Formula	Space group	System	Functional	Remark	Formation energy [eV]
MnFe₄Co₃	#166	neutral cobalt monovacancy, 32-atom supercell, referenced to the pure elements	PBEsol	-	2.06
SrMg4La	F-43m	neutral O interstitial, 24-atom cell, from the pure elements	r2SCAN	-	-4.89
CaRh₂Ge₂	#139	neutral calcium monovacancy, 25-atom supercell, referenced to the pure elements	MACE-MPA-0 (machine-learned potential)	-	2.99
LaB₂C	#166	neutral lanthanum monovacancy (3-fold site), 48-atom supercell, referenced to the pure elements	TM	doubtful: it includes the strain energy of another functional's geometry	5.45